1. removal of one iodine atom from an isolated PO2I molecule to leave PO2: ωB97M-V//ωB97X-D3(BJ) (remark: not checked against measurements) bond dissociation energy at 0 K 2.10 eV
2. reaction SiFBr2I(g) + e⁻ → SiBr2I⁻(g) + F(g): ωB97M-V//ωB97X-D3(BJ) (remark: not checked against measurements) thermochemical threshold energy at 0 K 3.08 eV
3. B diffusion along the Σ11 (113)[1-10] symmetric tilt grain boundary in fcc Rh: GGA-PBEsol (remark: the same calculation in r2SCAN missed its lab check) migration barrier of the interstitial B (along [1-10]) 2.15 eV, migration barrier of the interstitial B (along [33-2]) 2.53 eV
4. (2×1) Si(100) with one fluorine atom chemisorbed on each atom of the surface dimers, etch step (*Si)2(*SiF)CF + F2(g) → (*Si)(*SiF)CF2 + *SiF (F2 breaking the C-Si back bond; C in place of the reacting Si atom), in-plane cell area of 1.18 nm²: r2SCAN+rVV10 length of the new C-F bond in the product 1.35 Å, length of the new Si-F bond in the product 1.63 Å
5. isolated antimony adatom on an unsupported 2H-MoTe2 monolayer: r2SCAN+rVV10 (remark: not checked against measurements) binding energy of the free neutral atom to the sheet (positive if bound) 0.40 eV
6. H_i in a-In-Ga-Zn-O (In:Ga:Zn = 2:3:1), simulation cell of 174 atoms, sample ID 8: DD-PBE0 + transition-state theory with r2SCAN prefactors (remark: a learned potential made the glass; the activation energy is too high, to judge by measurements; the highest saddle's energy is only estimated) activation energy of the defect's diffusivity (charge +1, 100 to 400 °C) 1.31 eV, log10 of the diffusivity's Arrhenius prefactor in cm²/s (charge +1, 100 to 400 °C) -1.4
7. gas-phase dissociative ionization e⁻ + Hf(NMe2)2(OEt) → Hf(NMe2)2⁺ + OEt + 2 e⁻: B2GP-PLYP-D3(BJ)//ωB97X-D3(BJ) (remark: not checked against measurements; a structure keeps a stray imaginary mode) thermochemical threshold energy at 0 K 10.72 eV
8. Ni(CO)4 adsorbate on the NiAl(110) slab with mixed Al–Ni termination and a pre-existing adlayer of 5.3 CH3 units per nm², A = 0.94 nm²: rev-vdW-DF2 (remark: the layer rearranges into a lower form than its reference) Ni-C bond length within the adsorbate 1.81 Å, C-O bond length within the adsorbate 1.15 Å
9. cleavage of the Si-N bond in Si(OH)3-NH2 (a Si3N4 model cluster) by aqueous F⁻, 4 extra explicit H2O, [etchant] = 1 M, associative pathway: r2SCAN-D4/SMD//B3LYP-D4 (remark: this method missed its lab check) Gibbs energy of the third intermediate relative to the separated reactants (adduct, 25 °C) -4.4 kJ/mol, Gibbs energy of the fourth transition state relative to the separated reactants (Si-N breaks, 25 °C) 4.2 kJ/mol, Gibbs energy of the product complex relative to the separated reactants (25 °C) -41.5 kJ/mol
10. (104)[010] symmetric tilt grain boundary in WSi2 with the C11b structure: GGA-PBEsol (remark: not checked against measurements) grain boundary energy 1.838 J/m²
11. fragmentation pathway [PH2F]⁺ → PH2 + [F]⁺ (gas phase): ωB97M-V//ωB97X-D3(BJ) (remark: not checked against measurements) dissociation energy at 0 K 12.23 eV
12. germanium-doped In2O3 (Ia-3) with [Ge_In] = 1.9×10²¹ cm⁻³ (6.25% of that sublattice), charge-neutral periodic doping, site bonded to 6 oxygen atoms, cell fixed to the undoped r2SCAN lattice, dopant site symmetry -3, no spin-orbit interaction: TASK on r2SCAN geometries (remark: the same calculation in HSE06 missed its lab check; another form is close in energy, and other methods may prefer it) theoretical change in the band gap on doping (between the host-like band edges) -0.224 eV
13. SiO2/4H-SiC stack with (0001) and (000-1) interfaces, added N atom (bonded to 3 C at 1.54 to 1.58 Å; 3.2 Å into the 4H-SiC from the interface at the Si face (0001) of 4H-SiC) at a C vacancy with 3 N in place of 3 Si beside it (charge +2; spin moment 1 μB; 3.7 Å into the 4H-SiC from the interface at the Si face (0001) of 4H-SiC) in a stack: PBEsol ΔSCF on HSE06 geometries (remark: atoms' shifts narrowly missed their lab check; one small model of the interface; the mean of any spin-split line; includes a wider rearrangement of the stack; atoms move off their sites) core-level N 1s binding energy (from the valence band maximum of 4H-SiC, calibrated to one measured line) 398.93 eV
14. gaseous SeH(NMe2)⁺, doublet, cation of: (dimethylamido)hydridoselenium: ωB97X-D3(BJ) Hirshfeld charge on the Se atom 0.42 e, Hirshfeld charge on the lone H on the central Se 0.10 e, Hirshfeld charge on the dimethylamido ligand 0.47 e, Hirshfeld spin population on the Se atom 0.39, Hirshfeld spin population on the lone H on the central Se 0.01, Hirshfeld spin population on the dimethylamido ligand 0.60
15. dicopper oxide (Cu2O) (space group Pn-3m), Fe(i) center: r2SCAN with HSE06 band edges (remark: a lower state may be missing; spin-orbit coupling matters here, and is left out; less sure for a partly filled d or f shell) transition level above valence band (+2/+1) 0.47 eV, transition level below conduction band (+2/+1) 1.56 eV
16. bare tungsten(110), reaction MoCl5 → MoCl4* + Cl* at a full inhibitor layer of bis(dimethylamino)dimethylsilane (bound by SiMe2(NMe2)2 → SiC4H12N* + C2H6N*; 1.3 per nm²), supercell area of 1.48 nm²: r2SCAN+rVV10 (remark: an unconfirmed saddle; the inhibitors move aside, over an unknown barrier) Bader charge of the reacting Mo atom at the transition state 0.97 e, Bader charge of the reacting Cl atom at the transition state -0.65 e